First-principles data

TiCr5 [C2/m] by PET-OMat-S (machine-learned potential) => E_form 0.01 eV atom⁻¹